Calculated properties

Calculations on the (1 2 1) surface of mariinskite (beryllium chromite) with r²SCAN yield a specific surface energy of 2.04 J/m².